{"formula": "Co substituting for Ir at the Σ3 (111)[1-10] symmetric tilt grain boundary in IrAl with the CsCl structure", "case": "most stable solute configuration, Γ = 1/0.62 atoms/nm²", "xc": "r²SCAN", "smallest Co-Ir spacing around the Co solute [Å]": 2.43, "smallest Co-Al spacing around the Co solute [Å]": 2.48, "net Bader charge of the Co solute [e]": -0.89, "atomic magnetic moment of the Co solute, Hirshfeld partitioning [μ_B]": 1.52, "Voronoi cell volume of the Co solute [Å3]": 13.9}